With r²SCAN, we obtain for orthorhombic TlBi3O4Br2 [Amm2] a Bader partial charge averaged over Tl sites of 0.72 e, a Bader partial charge averaged over Bi sites of 1.87 e, a Bader partial charge averaged over O sites of -1.23 e and a Bader partial charge averaged over Br sites of -0.71 e.